Calculated properties

PBEsol on HSE06 geometries run on alpha-Al2O3 (space group R-3c), C on Al's site next to a vacancy of Al, charge -1, spin 1/2, about C1 symmetry finished: net unpaired spin on all aluminum atoms combined = -0.01 electrons, net unpaired spin on all carbon atoms combined = 0.00 electrons, net unpaired spin on all oxygen atoms combined = 1.01 electrons
PBEsol on HSE06 geometries run on AlN (aluminum nitride), phosphorus at the aluminum position (P_{Al}), q = -3, S = 1/2, approximately C1 symmetry (remark: this charge is never the stable one) finished: net unpaired spin on all aluminum atoms combined = 0.16 electrons, net unpaired spin on all nitrogen atoms combined = 0.37 electrons, net unpaired spin on all phosphorus atoms combined = 0.47 electrons